We ran PET-OMat-S (machine-learned potential) on V3C in Cmcm, no. 63 and found that its formation energy is -0.35 eV/atom.
When GaB3As2BiSb in Cm is calculated with r²SCAN, the formation energy is 0.40 eV/atom.
We ran GGA-PBEsol on Cs3TlIn2O6 in C2/m, no. 12 and found that its formation energy is -1.33 eV/atom.
We ran r²SCAN on Zr8SnGe3 in I4mm and found that its formation energy is -0.67 eV/atom.
We ran HSE06 on YNi4Si in Cmmm, no. 65 and found that its formation energy is -0.59 eV/atom.
When LiNa2BiCl6 in R3, no. 146 is calculated with r²SCAN, the formation energy is -1.71 eV/atom.
We ran HSE06 on Al2Se2Te in Immm, no. 71 and found that its formation energy is -0.66 eV/atom.
We ran r2SCAN+rVV10 on NbMoS2Se2 in P-6m2 and found that its formation energy is -1.03 eV/atom.
When InAl3N2As2 in Cm is calculated with GGA-PBEsol, the formation energy is -0.36 eV/atom.
We ran SOGGA on CsNaHgF6 in P312 and found that its formation energy is -1.73 eV/atom.
We ran r²SCAN on Hf3InN in Pm-3m and found that its formation energy is -0.83 eV/atom.
We ran HSE06 on CaPd2AsP3 in Imm2, no. 44 and found that its formation energy is -0.61 eV/atom.
When Al2GaP3 in R3, no. 146 is calculated with r2SCAN+D3(BJ), the formation energy is -0.65 eV/atom.
When HfPdCu in P4/nmm, no. 129 is calculated with TPSS, the formation energy is -0.50 eV/atom.
We ran AM05 on In3SiCN3 in Pm, no. 6 (remark: doubtful: it includes the strain energy of another functional's geometry) and found that its formation energy is -0.13 eV/atom.
When LuLaO2 in R-3m is calculated with r²SCAN, the formation energy is -3.13 eV/atom.